Calculated properties

Compound, Space group, System, Functional, Result, lab value
VSiP, C2/m, -, r2SCAN, ρ_calc 4.31 g/cm3; formation energy with respect to competing phases 231 meV atom⁻¹; atomisation energy per atom 4.62 eV atom⁻¹; D(EF) 0.32 per eV per atom, -
Rb₃Zr₂Cl₉, "R3̄c, No. 167", -, r²SCAN+rVV10, ρ_calc 3.25 g/cm3; formation energy with respect to competing phases 12 meV atom⁻¹; atomisation energy per atom 4.14 eV atom⁻¹, -
LiSi₂B, "P2₁2₁2₁, No. 19", non-spin-polarized, r2SCAN, ρ_calc 2.34 g/cm3; atomisation energy per atom 4.36 eV atom⁻¹, -
K₃Sc(O₂)₃, "P6₃/m, No. 176", -, r2SCAN, ρ_calc 2.41 g/cm3; atomisation energy per atom 3.94 eV atom⁻¹, -
CuGaBr₄, "I4̄, No. 82", -, PBE, ρ_calc 3.74 g/cm3; formation energy with respect to competing phases -38 meV atom⁻¹; atomisation energy per atom 2.62 eV atom⁻¹, -
K₅Ni₂F₁₂, "P4/m, No. 83", -, r²SCAN+U, ρ_calc 3.07 g/cm3; formation energy with respect to competing phases 3 meV atom⁻¹, -
K₄PdSn₄, "P4₂/n, No. 86", -, PBE, ρ_calc 3.61 g/cm3; formation energy with respect to competing phases 9 meV atom⁻¹; atomisation energy per atom 2.53 eV atom⁻¹, -
NaMn₂CrO₆, "C2/m, No. 12", -, r²SCAN+rVV10, ρ_calc 4.08 g/cm3; formation energy with respect to competing phases 35 meV atom⁻¹; atomisation energy per atom 5.06 eV atom⁻¹, -
Cs₂Se, "Fdd2, No. 43", -, rev-vdW-DF2, ρ_calc 4.11 g/cm3; formation energy with respect to competing phases 77 meV atom⁻¹, Cs2Se (phase not stated): density 4.39 g/cm³ (pycnometric)
PdSiO₂F₂, "Cmcm, No. 63", -, r²SCAN+rVV10, ρ_calc 4.13 g/cm3; formation energy with respect to competing phases 128 meV atom⁻¹; atomisation energy per atom 5.05 eV atom⁻¹, -
CaNi₂AlO₆, "Ama2, No. 40", -, r²SCAN+rVV10, ρ_calc 4.16 g/cm3; atomisation energy per atom 5.40 eV atom⁻¹, -
CaClF, "Pnma, No. 62", -, PBE, ρ_calc 2.04 g/cm3; atomisation energy per atom 4.64 eV atom⁻¹, -